Ni6TaHf in P-6m2 | GGA-PBE | density of states within about 0.2 eV of the Fermi level 0.471 states/eV per atom
AuLi2P in P6_3/mmc, -1.2% equibiaxial strain in (0001) | GGA-PBEsol | density of states within about 0.2 eV of the Fermi level 0.082 states/eV per atom | energy relative to the unstrained cell 3.373 meV/atom | mean in-plane stress, positive in tension -3.110 GPa
AlMn2Nb in Fm-3m | WC | density of states within about 0.2 eV of the Fermi level 0.760 states/eV per atom | mean Fermi velocity 2.352 10⁵ m/s | spin polarisation near the Fermi level -92.30 % | largest spin moment on one atom 1.130 μB
MoNbS3Se in P3m1 | rev-vdW-DF2 | density of states within about 0.2 eV of the Fermi level 0.457 states/eV per atom
tetragonal RhTi, +3.6% equibiaxial strain in (001), other strain components zero | GGA-PBE | density of states within about 0.2 eV of the Fermi level 1.371 states/eV per atom | mean Fermi velocity 3.233 10⁵ m/s | energy relative to the unstrained cell 43.97 meV/atom | mean in-plane stress, positive in tension 11.71 GPa
TeMoN2Br2 in P-6m2 | LAK (remark: doubtful) | density of states within about 0.2 eV of the Fermi level 0.297 states/eV per atom | largest spin moment on one atom 0.696 μB
Pt3TeSe5 in P3m1, +3% biaxial strain in the (0001) plane | GGA-PBE (remark: doubtful: the average over energy may be far from the value at the Fermi level itself, and can even change the other way) | density of states within about 0.2 eV of the Fermi level 0.277 states/eV per atom
ordered Ba0.5Sr0.5Si2 in P2/m, -0.75% equibiaxial strain in (010) | DFT-LDA | density of states within about 0.2 eV of the Fermi level 0.277 states/eV per atom | energy relative to the unstrained cell 0.947 meV/atom | mean in-plane stress, positive in tension -0.896 GPa
FeTe (ferrous telluride) in P4/nmm, same cell size and shape as FeSe | rev-vdW-DF2 | density of states within about 0.2 eV of the Fermi level 0.690 states/eV per atom | mean Fermi velocity 3.388 10⁵ m/s | spin polarisation near the Fermi level -4.30 % | largest spin moment on one atom 1.884 μB | Drude plasma energy (mean over directions) 4.194 eV | Drude plasma energy (in the basal plane) 4.107 eV
In2Ga2Sb3As in Pmm2 | DFT-LDA (remark: doubtful) | density of states within about 0.2 eV of the Fermi level 0.014 states/eV per atom
ordered Nb0.25Ta0.75P in Pm | GGA-PBE | density of states within about 0.2 eV of the Fermi level 0.395 states/eV per atom
Au (gold) | WC | density of states within about 0.2 eV of the Fermi level 0.278 states/eV per atom | mean Fermi velocity 13.76 10⁵ m/s